DFT results

Crystal & System & Method & Remark & Result \\
\hline
α-quartz SiO$_2$ & carbon on the silicon site ($\mathrm{C_{Si}}$), charge 0, C2 symmetry, local vibrational mode: the 5th highest of 6, in a phonon gap & DFT-r2SCAN & its lab check passed, but had no case like this & ω$_{harm}$ 925 cm^-1; harmonic vibrational wavenumber after ¹²C → ¹³C isotopic substitution of the defect's C 917 cm^-1 \\
clean Si(001)-2×1 & band of the bend of SiH bonded to C and two Si (mixed with the skeletal bend at C bonded to four Si; C-Si stretch of SiH2 bonded to C and Si; the highest in wavenumber of 3 such; one mode per cell) at the reacting site after the step Si2H6(g) → Si2H5* + H* (at the two atoms of one dimer (bare Si and bare C)), 2.4 nm² cell & rev-vdW-DF2 & the product may have lower forms & harmonic vibrational wavenumber ν̃ 797 cm^-1 \\